formula, symmetry, system, theory, formation energy [eV]
MnPd3, P63/mmc, "neutral oxygen in an interstitial position, 24-atom cell, Mn-rich", PBEsol, -0.28